DFT results

With PBEsol on HSE06 geometries, we obtain for the H–H complex (H_i–H_i) in ordered Hf0.5Zr0.5O2 in Pc (polar orthorhombic phase, Hf and Zr in alternate (001) planes, charge -1, spin 1/2, about C1 symmetry, nucleus: Hf with 7 O at 2.06 to 2.24 Å, 6.36 Å from the atom with the most spin, mean of 2 alike) (remark: this charge is never the stable one) a N↑ − N↓ in the atom's Voronoi cell of 0.010 electrons.

With r2SCAN on HSE06 geometries, we obtain for the Zn–Zn complex (ZnGa–ZnGa) in indium gallium zinc oxide in P2/m (Ga and Zn ordered in rows, charge 0, spin 1, about C2h symmetry, nucleus: Zn with 4 O at 1.93 to 2.01 Å, part of the defect, 2.01 Å from the atom with the most spin, mean of 2 alike) a N↑ − N↓ in the atom's Voronoi cell of 0.043 electrons.

Calculations on a vacancy of Ge next to a vacancy of Si in zinc-blende SiGe in F-43m (an ordered alloy, charge -2, spin 1, about Cs symmetry, nucleus: Si with 4 Ge at 2.40 to 2.42 Å, 8.06 Å from the atom with the most spin, mean of 2 alike) with r2SCAN on HSE06 geometries yield a N↑ − N↓ in the atom's Voronoi cell of 0.018 electrons.

Calculations on the Si–N complex (Si_Hf–N_i) in monoclinic hafnium dioxide (charge 0, spin 1/2, about C1 symmetry, nucleus: Hf with 7 O at 2.03 to 2.36 Å and 1 N at 2.77 Å, 2.77 Å from the atom with the most spin) with DD-PBE0 on HSE06 geometries (remark: this charge is never the stable one) yield a N↑ − N↓ in the atom's Voronoi cell of 0.013 electrons.

Calculations on substitutional Mn (MnSi) in diamond cubic elemental silicon (charge -1, spin 2, about Cs symmetry, nucleus: Si with 3 Si at 2.33 Å and 1 Mn at 2.43 Å, 2.43 Å from the atom with the most spin) with r2SCAN on HSE06 geometries (remark: may be spin-contaminated) yield a N↑ − N↓ in the atom's Voronoi cell of 0.033 electrons.

Calculations on Zr replacing Si (ZrSi) in beta-trisilicon tetranitride in P63/m (charge -1, spin 1/2, about Cs symmetry, nucleus: Si with 4 N at 1.67 to 1.76 Å, 2.93 Å from the atom with the most spin, mean of 2 alike) with HSE yield a N↑ − N↓ in the atom's Voronoi cell of 0.075 electrons, a local p-channel spin population (PAW-sphere projection) of 0.009 electrons and a d-orbital spin population in the atom's PAW sphere of 0.014 electrons.

With DD-PBE0 on HSE06 geometries, we obtain for Cr on Si's site in α-quartz SiO2 in P3221 (charge -1, spin 3/2, about C2 symmetry, nucleus: Cr with 4 O at 1.83 to 1.85 Å, part of the defect and with the most spin) a N↑ − N↓ in the atom's Voronoi cell of 2.781 electrons.

With r2SCAN on HSE06 geometries, we obtain for C replacing La (CLa) in hexagonal lanthanum(III) oxide in P-3m1 (charge +3, spin 1, about C1 symmetry, nucleus: La with 7 O at 2.29 to 2.71 Å, 6.38 Å from the atom with the most spin) (remark: a lower, rearranged state exists; not fully relaxed) a N↑ − N↓ in the atom's Voronoi cell of 0.016 electrons.

Calculations on F on C's site next to a vacancy of C in 4H-SiC in P63mc (4H polytype, charge +2, spin 1/2, on the quasi-cubic site of C and the quasi-cubic site of C, about C1 symmetry, nucleus: Si with 4 C at 1.88 to 1.89 Å, 6.26 Å from the atom with the most spin) with PBEsol on HSE06 geometries yield a N↑ − N↓ in the atom's Voronoi cell of 0.014 electrons.

Calculations on a vacant Sn site (VSn) in cassiterite (stannic oxide) (charge -1, spin 1/2, about C1 symmetry, nucleus: Sn with 6 O at 2.00 to 2.26 Å, 3.07 Å from the atom with the most spin) with HSE (remark: the state is in doubt) yield a N↑ − N↓ in the atom's Voronoi cell of 0.000 electrons, a s-orbital spin population in the atom's PAW sphere of -0.001 electrons, a local p-channel spin population (PAW-sphere projection) of -0.001 electrons, a d-orbital spin population in the atom's PAW sphere of 0.001 electrons and a f component of the site's PAW-sphere spin magnetisation of 0.001 electrons.

With HSE, we obtain for the vacancy–H complex (Va_N–H_i) in sinoite (disilicon dinitride oxide) (charge -1, spin 1/2, about C1 symmetry, nucleus: Si with 1 O at 1.63 Å and 3 N at 1.72 to 1.73 Å, 3.13 Å from the atom with the most spin) (remark: this charge is never the stable one) a N↑ − N↓ in the atom's Voronoi cell of 0.015 electrons, a s-orbital spin population in the atom's PAW sphere of 0.005 electrons, a local p-channel spin population (PAW-sphere projection) of 0.007 electrons and a d-orbital spin population in the atom's PAW sphere of 0.001 electrons.

With PBEsol on HSE06 geometries, we obtain for Al replacing Si (AlSi) in hafnon (hafnium orthosilicate) (charge 0, spin 1/2, about Cs symmetry, nucleus: Si with 4 O at 1.62 to 1.63 Å, 3.29 Å from the atom with the most spin) (remark: a lower, rearranged state exists) a N↑ − N↓ in the atom's Voronoi cell of -0.001 electrons.

Calculations on Mg replacing In (MgIn) in bixbyite indium sesquioxide (charge 0, spin 1/2, on the In site with 6 O at a mean 2.19 Å, about C2 symmetry, nucleus: Mg with 6 O at 2.09 to 2.17 Å, part of the defect, 2.09 Å from the atom with the most spin) with HSE (remark: a lower, rearranged state exists) yield a N↑ − N↓ in the atom's Voronoi cell of -0.009 electrons, a s-orbital spin population in the atom's PAW sphere of -0.002 electrons and a local p-channel spin population (PAW-sphere projection) of -0.002 electrons.

Calculations on C replacing Al (CAl) in α-aluminium oxide in R-3c (charge 0, spin 1/2, about C3 symmetry, nucleus: Al with 6 O at 1.76 to 2.19 Å, 2.95 Å from the atom with the most spin, mean of 3 alike) with DD-PBE0 on HSE06 geometries yield a N↑ − N↓ in the atom's Voronoi cell of 0.003 electrons.